| Compound | System | Theory | Remark | Quadrupole coupling C_Q of ¹⁷O [MHz] |
|---|---|---|---|---|
| amorphous InGaZnO4 quenched at 3 K/ps | O atom (bonded to 1 Ga and 2 Zn; 3.01 Å from the defect) at interstitial H (charge +1; as a hydroxyl; nearest metals Zn at 2.3 Å, Ga at 2.4 Å, In at 2.5 Å, In at 2.8 Å and Zn at 3.0 Å) | LAK on r2SCAN geometries | such values missed their lab check; a learned potential made the glass; includes a lasting rearrangement of the glass | 4.46 |